* clean Cu(111), surface Cu atom (bonded to 9 Cu, and to Si of the adsorbate; level with the adsorbate-free surface's top heavy atom; one of 2 alike) beside intact adsorbed SiH3, adsorption density 1.14 nm⁻²: r2SCAN ΔSCF on r2SCAN+rVV10 geometries (remark: its lab check passed, but had no case like this) core-level Cu 2p3/2 binding energy (from the Fermi level, calibrated to one measured line) 932.84 eV, core-level Cu 2p3/2 binding-energy shift (relative to the substrate's own line) 0.03 eV, initial-state part of the Cu 2p3/2 shift (relative to the substrate's own line) 0.03 eV, final-state (screening) part of the Cu 2p3/2 shift (relative to the substrate's own line) 0.00 eV